1. trigonal Al3CoNiRh (P3m1), (11-20) surface plane, thickness t = 4.1 Å: optB88-vdW WF 4.64 eV
2. paratellurite (O2Te), (101) surface plane, thickness t = 8.1 Å: HISS ionization potential 7.18 eV
3. In2Al3As5 (Cm): HSEsol calculated maximum gap around the Fermi energy 1.701 eV, calculated energy of the lowest unoccupied state relative to the highest occupied state 1.701 eV
4. cubic OSc6Sn2 (Fm-3m), V_Sc^{0}, pure-element reservoirs, 36-atom supercell: PBEsol E_form 1.04 eV